* hexagonal CoAgO2 in P63/mmc, at the lattice parameters of AgInO2: DFT (PBEsol) (remark: doubtful) N(E) within ~0.2 eV of EF 0.359 states/eV per atom